{"compound": "ordered Hf0.5Zr0.5O2", "space_group": "#7", "system": "Sc incorporated on the Hf sublattice complexed with Y incorporated on the Hf sublattice, ordered alloy, lowest-energy configuration for each charge state", "method": "hybrid DFT (HSE06)", "remark": "the pair may not be bound; not checked against measurements", "formation energy change ΔE_form at the VBM for defect charge -2 and a -1.5% hydrostatic change in cell volume [meV]": 174, "formation energy change ΔE_form at the VBM for defect charge -2 and a +1.5% hydrostatic change in cell volume [meV]": -163, "formation enthalpy change of the defect in charge state -2 with -2% equibiaxial strain in the (001) plane, Fermi energy at the valence-band edge [meV]": 247, "formation enthalpy change of the defect in charge state -2 with +2% equibiaxial strain in the (001) plane, Fermi energy at the valence-band edge [meV]": -236, "change in defect formation energy at -1% strain under uniaxial stress along [100], charge state -2, Fermi level at the VBM [meV]": -12, "change in defect formation energy at +1% strain under uniaxial stress along [100], charge state -2, Fermi level at the VBM [meV]": 10}
{"compound": "non-crystalline Ga-Zn oxide of metal composition Ga:Zn = 5:1", "system": "Zn atom (bonded to 4 O; 3.07 Å from the defect) at interstitial H (charge +1; as a hydroxyl; nearest metals Ga at 2.3 Å, Ga at 2.5 Å, Zn at 2.6 Å, Ga at 2.6 Å and Zn at 3.1 Å)", "method": "DFT (r2SCAN)", "remark": "such values missed their lab check; a learned potential made the glass", "⁶⁷Zn quadrupolar coupling constant C_Q [MHz]": -11.6, "electric-field-gradient (EFG) asymmetry η": 0.69}
{"compound": "In-Ga-Zn oxide (amorphous, 5:1:6 metal atomic ratio)", "system": "O atom (bonded to 1 In and 3 Zn; 3.92 Å from the defect) at an O vacancy holding two H (charge 0; as two H on metals; the missing O was bonded to 1 In and 2 Zn; nearest metals Zn at 1.9 Å, In at 2.1 Å, Zn at 2.1 Å, Zn at 2.8 Å and Zn at 3.0 Å)", "method": "HSE06 on r²SCAN geometries", "remark": "such values missed their lab check; a learned potential made the glass; includes a lasting rearrangement of the glass", "NQCC C_Q for ¹⁷O [MHz]": -2.02}
{"compound": "the aqueous cleavage of the Si-N bond of Si(NH2)F2-NHSiH3 (a cluster model of silicon nitride) by F⁻ with NH4⁺", "system": "3 further explicit waters, etchant at 1 mol/L, its parts already together, associative path", "method": "ωB97M-V/SMD//B3LYP-D4", "remark": "this method missed its lab check; the change with temperature is unreliable; probably overstates the barrier, as another protonated group would leave first; ωB97M-V's Si-N barriers are far below those from measured etch rates", "ΔG‡(80 °C, largest rise from reactants or any earlier minimum) [kJ/mol]": 37.6, "log10(k_Eyring/s⁻¹) per bond at 80 °C with 1 mol/L pre-associated etchant": 7.3}
{"compound": "α-cristobalite SiO2(101) with 4.9 single silanols per nm²", "system": "surface O atom (bonded to Si, and to Mn of the adsorbate; 0.2 Å below the adsorbate-free surface's top heavy atom) beside the adsorbed product of the step O-H* + Mn(MeCp)(CO)3 → O-Mn(CO)3* + MeCpH, coverage 0.61 per nm²", "method": "r²SCAN ΔSCF on r²SCAN+rVV10 geometries", "remark": "its lab check passed, but had no case like this; the product may have lower forms", "O 1s BE (vs. E_vac of the adsorbate-free surface, one-point calibration to experiment) [eV]": 536.27, "O 1s chemical shift referenced to the substrate's own O 1s line [eV]": -1.70, "initial-state component of the O 1s binding energy shift with respect to the substrate line [eV]": -0.82, "final-state (screening) contribution to the O 1s binding energy shift from the substrate line [eV]": -0.88}
{"compound": "a-InGaZnO4 (6.9 OH/nm²)", "system": "band of the Hf-O stretch of OH bonded to Hf and In (mixed with the bend of OH bonded to Ga and In; one mode per cell) at the reacting site before the step O-H* + O-HfCl3* → (O)2HfCl2* + HCl (earlier: HfCl4 binds at O-H and loses Cl as HCl), simulation cell of 1.2 nm²", "method": "rev-vdW-DF2", "remark": "not checked against measurements; one small patch, and a learned potential made the glass", "absolute IR intensity A per cell (E-field perpendicular to the surface) [km/mol]": 4.9}
{"compound": "non-crystalline In-Zn oxide of metal composition In:Zn = 1:1", "system": "O vacancy holding one H (charge -1; with two electrons trapped on metals)", "method": "DFT (r2SCAN)", "remark": "not checked against measurements; a learned potential made the glass; without the cell's charged background, about 0.2 eV higher per unit of positive charge; with the core hole its sign may differ; most sites may ionize in a larger cell; some sites aren't minima in HSE06; most sites are probably less stable than at charge +1", "initial-state O 1s BE shift (avg. over O within 4 Å of the defect vs. same atoms without it, avg. of 18 sites) [eV]": -0.04, "ΔBE(O 1s) (initial state, with defect minus without for the same atoms, mean over O at r ≤ 4 Å from the defect, min over 18 sites) [eV]": -0.17, "initial-state O 1s binding energy shift (averaged over O atoms within 4 Å of the defect, relative to the same atoms in the defect-free structure, maximum of 18 sites) [eV]": 0.10}
{"compound": "polar orthorhombic (Pca21) HfO2 with Mg on 6.25% of the cation sites and compensating vacancies on 3.12% of the O sites", "system": "(001) film, εxx = εyy = -2%, single SQS cell (Hf30Mg2O62)", "method": "DFT (r2SCAN)", "remark": "not checked against measurements", "a-axis lattice parameter [Å]": 5.116, "b lattice parameter [Å]": 4.934, "c lattice parameter [Å]": 5.137}
{"compound": "diamond cubic Si", "space_group": "#227", "system": "Ti interstitial, charge 0, spin 1, about C3v symmetry, nucleus: Ti with 10 Si at 2.43 to 2.78 Å, part of the defect and with the most spin", "method": "PBEsol on HSE06 geometries", "remark": "the ground state is unsure", "net spin within the atom's Voronoi cell [electrons]": 0.722}
{"compound": "cubic GaAs", "system": "Ta incorporated on the Ga sublattice, charge 0, spin 1, about Td symmetry, nucleus: Ga with 4 As at 2.45 Å, 8.03 Å from the atom with the most spin, mean of 12 alike", "method": "hybrid DFT (HSE06)", "remark": "the isotropic part lacks core polarization", "isotropic hf interaction constant a of ⁶⁹Ga [MHz]": 2.89, "dipolar hyperfine coupling T(⁶⁹Ga) (A∥ = A_iso + 2T) [MHz]": 0.12}
{"compound": "a single Zr adatom at an A step (with a square microfacet) of Ti(0001)", "method": "transition-state theory on r²SCAN+rVV10 with PBEsol's prefactor", "remark": "this method missed its lab check on barriers", "rate constant k(25 °C) per path for hops along the step's lower edge [s⁻¹]": 4400, "rate constant k(100 °C) per path for hops along the step's lower edge [s⁻¹]": 250000, "rate constant k(250 °C) per path for hops along the step's lower edge [s⁻¹]": 2.5e+07, "rate constant k(400 °C) per path for hops along the step's lower edge [s⁻¹]": 3.2e+08}
{"compound": "amorphous In-Ga-Zn oxide (In:Ga:Zn = 3:1:1)", "system": "12 O atoms (those within 4 Å of the defect) at an O vacancy (charge +2; the missing O was bonded to 1 In, 1 Ga and 1 Zn; nearest metals In at 2.1 Å, Ga at 2.1 Å, Zn at 2.4 Å, In at 3.2 Å and Ga at 3.3 Å)", "method": "DFT (r2SCAN)", "remark": "not checked against measurements; a learned potential made the glass; without the cell's charged background, about 0.2 eV higher per unit of positive charge", "initial-state ⟨EB(defect) − EB(no defect)⟩ for the O 1s level of the same atoms [eV]": 0.15}
{"compound": "bimolecular gas-phase exchange SiHCl3 + Ga(CH3)3 → SiHCl2CH3 + Ga(CH3)2Cl", "method": "ωB97X-D3(BJ)", "ΔS‡ (298 K, 1 bar, singlet path, vs. separated reactants) [J/(mol K)]": -188.7, "change in zero-point energy on going from the free reactants to the singlet transition state [kJ/mol]": 7.9}
{"compound": "unfunctionalized RuAl(110)", "system": "ordered monolayer of the thiol C11H25NS (R-SH → RS* + ½ H2, R = 11-aminoundecyl), grafting density 3.99 molecules/nm², 1 per simulation cell", "method": "rev-vdW-DF2", "remark": "this kind of calculation missed its lab check; r2SCAN+rVV10's magnetism here may be an artefact; such tilts were far too large", "tail tilt angle θ from the surface normal [degrees]": 45}
{"compound": "hydroxylated m-HfO2(-111) (2.3 terminal OH and 2.3 μ-OH per nm²)", "system": "band of the O-H stretch of hydrogen-bonded OH bonded to two Hf (one mode per cell) at the reacting site before the step OH* + MeSO3H → O3SMe* + H2O, simulation cell of 1.3 nm²", "method": "r²SCAN+rVV10", "remark": "not checked against measurements", "absolute IR intensity A per cell (E-field perpendicular to the surface) [km/mol]": 38}
{"compound": "Ga vacancy near the interface of SiO2 on the polar faces of Al0.25Ga0.75N", "system": "interface 1 (SiO2 against metal-polar (0001) Al0.25Ga0.75N), 5.8 Å into Al0.25Ga0.75N, bonded to 4 N", "method": "hybrid DFT (HSE06)", "remark": "one site in one model; this method missed its lab check", "one third of the trace of the 14N hyperfine tensor A, atom with the most spin, charge state 0 [MHz]": 11.9}
{"compound": "NH2- and NH-covered beta-phase Si3N4(0001) (6.0 and 6.0 per nm², respectively)", "system": "N atom (in a molecule with no bond to the surface; bonded to 2 C and Si; accepting an H bond from N; one of 3 alike) of intact adsorbed SiH(NMe2)3, adsorbed at a surface density of 0.67 × 10¹⁴ per cm²", "method": "HSE06 ΔSCF on r²SCAN+rVV10 geometries", "remark": "not checked against measurements", "N 1s core-level shift relative to N bonded to 2 C and Si in gas-phase SiH(NMe2)3 [eV]": -0.58}
{"compound": "an extra W atom in organosilicate glass (SiCOH) with one methyl group to each Si", "system": "charge 0, mean over cells", "method": "DFT (r2SCAN)", "remark": "the glass is a bond-switching model; a saddle is unconfirmed; an electronic state is unsure", "Bader charge of tungsten (W) at the saddle point of the diffusion hop [e]": 1.39, "N↑ − N↓ at the saddle point of migration [μB]": 0.7, "dNN(W) at the migration transition state [Å]": 1.65, "E_strain of the glass (transition state of migration) [eV]": 13.44}
{"compound": "dissociation of adsorbed Nb(CH3)3Cl2 into adsorbed Nb(CH3)2Cl2 and CH3 on Si-terminated NbSi2(10-12) with 9.8 preadsorbed H atoms per nm²", "system": "A = 1.53 nm²", "method": "optB88-vdW//rev-vdW-DF2", "remark": "the same calculation in rev-vdW-DF2 missed its lab check on clean surfaces' barriers; the layer rearranges into a higher form than its reference, and a lower one may exist", "activation energy from the adsorbed reactant [eV]": 0.19, "energy of the activated complex relative to the reactant in the gas phase [eV]": -0.77, "TS energy shift, covered minus clean surface, gas-referenced [eV]": 0.63}
{"compound": "monoclinic Ga2O3", "system": "C incorporated on the O sublattice complexed with Mg incorporated on the Ga sublattice, charge +2, spin 1/2, on the O site with 3 Ga at a mean 1.91 Å and the Ga site with 6 O at a mean 2.00 Å, about C1 symmetry, nucleus: Ga with 5 O at 1.88 to 2.05 Å, 2.49 Å from the atom with the most spin", "method": "hybrid DFT (HSE06)", "remark": "the isotropic part lacks core polarization", "isotropic hf interaction constant a of ⁶⁹Ga [MHz]": -35.3, "dipolar hyperfine coupling T(⁶⁹Ga) (A∥ = A_iso + 2T) [MHz]": 6.70}
{"compound": "SiCl2SiCl3 surface species on C54-TiSi2(131) with Si and Ti in the outermost layer (axis lengths a < b < c)", "method": "optB88-vdW//rev-vdW-DF2", "remark": "the same calculation in rev-vdW-DF2 missed its lab check; some starts fell apart, so it may be short-lived", "ΔEf (vs. HCl(g), SiH4(g), H2(g)) [eV]": -6.70}
{"compound": "the reaction 2 Hf(N(CH3)2)4(g) + SiHCl3(g) → Hf2Si(s) + 8 CH3NCH2(g) + 3 H2(g) + 3 HCl(g)", "method": "rev-vdW-DF2", "remark": "this method missed its lab check, putting depositions too far uphill", "electronic reaction energy ΔEr [eV]": 13.41, "reaction Gibbs energy at 200 °C with all gaseous species at partial pressures of 1 bar [eV]": 4.73, "reaction Gibbs energy at 300 °C with all gaseous species at partial pressures of 1 bar [eV]": 3.20, "reaction Gibbs energy at 400 °C with all gaseous species at partial pressures of 1 bar [eV]": 1.67}
{"compound": "wurtzite ZnO", "space_group": "P63mc", "system": "Si on Zn's site next to Sn on Zn's site, charge +2, Cs symmetry, local vibrational mode: the 6th highest of 6, mostly of atoms other than the defect's Si, in a phonon gap", "method": "DFT (r2SCAN)", "kinetic energy distribution (KED) fraction for one tin atom in the vicinity of the defect": 0.02}
{"compound": "beta-SiC", "system": "Ag incorporated on the Si sublattice, spin magnetic moments of 2 and 1 μB in charge states -1 and -2, respectively", "method": "DFT (r2SCAN)", "remark": "the spin is unsure; one charge would lose its carrier to a band; such barriers missed their lab check, and real ones can be far lower", "ΔEb for electron capture, q = -1 (classical, from potential energy curves along the configuration coordinate) [eV]": 0.07}
{"compound": "a shorted capacitor of monoclinic (P21/c) Hf0.5Zr0.5O2 (001) between Ir(110) electrodes", "system": "8 cation planes thick, ordered alloy, clamped to the polar phase's lattice, twofold axis a along the polar phase's long axis, fcc Ir strained to fit the film, abrupt single-domain model, at the wider of its two interfaces", "method": "r²SCAN+rVV10", "remark": "not checked against measurements", "areal density of Zr(film)–Ir(electrode) contacts [per nm²]": 7.6, "length of the shortest contact between zirconium in the film and iridium in the electrode [Å]": 3.04, "average Zr(film)–Ir(electrode) contact distance [Å]": 3.25}
{"compound": "single Zr atom on freestanding InSe monolayer with one Se vacancy in the top Se layer", "method": "rev-vdW-DF2 on r²SCAN+rVV10 geometries", "remark": "not checked against measurements; leaving the opening costs more", "out-of-plane migration barrier through the layer, starting at the deepest site [eV]": 1.58}
{"compound": "the reaction CH3CH2OH* → CH3CHOH* + H* on Ir(111) precovered with 7.8 Cl per nm²", "system": "1.03 nm² cell", "method": "RPBE//rev-vdW-DF2", "remark": "the search may have missed a lower arrangement of the layer; the barrier may be too low, as DFT didn't follow the whole path; the top lies below the separated reactants or products", "activation energy of the reverse reaction from the separately adsorbed products [eV]": -0.29, "energy of the activated complex relative to the reactant in the gas phase [eV]": 1.40}
{"compound": "AlCu3", "space_group": "#59", "system": "suspended 0.76 nm diameter [100]-oriented nanowire, a shorter than b, 16 atoms per repeat, as Al4Cu12", "method": "RPBE on rescaled r²SCAN geometries", "remark": "not checked against measurements", "energy ΔE above the bulk crystalline phase (T = 0 K) [eV/atom]": 0.546, "effective surface energy γ_eff at 0 K (excess energy per nominal area) [J/m2]": 1.33}
{"compound": "theta-Al2O3", "system": "Ga incorporated on the Al sublattice complexed with an O vacancy, charge -1, spin 1/2, on the Al site with 4 O at a mean 1.77 Å and the O site with 3 Al at a mean 1.79 Å, about C1 symmetry, nucleus: O with 2 Al at 1.80 to 1.84 Å and 1 Ga at 1.91 Å, 4.36 Å from the atom with the most spin", "method": "r²SCAN on HSE06 geometries", "remark": "in a test radical the isotropic part was over 25% off the all-electron value", "isotropic hyperfine parameter a for ¹⁷O [MHz]": -64.3, "A_dip(¹⁷O) (A∥ = A_iso + 2A_dip) [MHz]": -6.44}
{"compound": "LuSi", "space_group": "Cmcm", "system": "randomly placed Lu atoms on Si sites, 6.2 per 100 lattice sites, or 12% of the Si sites", "method": "DFT-PBEsol", "remark": "many defects may have changed form on relaxing; a cell changed shape, which a film might not allow", "mass density [g/cm³]": 8.90, "relative volume difference from the pristine crystal with the same number of sites (uncertain by 0.5 percentage points or more) [%]": 5.4}
{"compound": "fluorinated anatase TiO2(001), with 4.7 terminal F per nm², after adsorbing 4.7 HF per nm²", "system": "1.28 nm² cell", "method": "r²SCAN+rVV10", "remark": "a rebuilt layer, which a real surface needn't reach", "average Bader charge on added H atoms coordinated to 1 O [e]": 0.69, "⟨d(H–O)⟩ for added H bonded to 1 O [Å]": 1.008}
{"compound": "amorphous In-Ga-Zn oxide (In:Ga:Zn = 1:2:1)", "system": "Ga atom (bonded to 5 O; 3.81 Å from the defect) at interstitial H (charge -1; as a hydroxyl; nearest metals Ga at 2.5 Å, In at 2.7 Å, In at 3.0 Å, Ga at 3.1 Å and Zn at 3.1 Å)", "method": "DFT (r2SCAN)", "remark": "such values missed their lab check; a learned potential made the glass; it may ionize in a larger cell; metals trap two of the electrons, and in HSE06 such forms are almost never as stable as charge +1", "⁷¹Ga quadrupolar coupling constant C_Q [MHz]": 14.3, "electric-field-gradient (EFG) asymmetry η": 0.24}